Ti5Pd2NiSi8 (Pm), -2% biaxial strain in the (001) plane by r²SCAN → calculated band gap 0.00 eV